First-principles data

Task: estimate the DSH result for LaBiO2Te (I4mm).
Answer: theoretical largest eigenvalue gap in the neighborhood of the Fermi level 1.521 eV and theoretical energy of the lowest unoccupied state relative to the highest occupied state 1.521 eV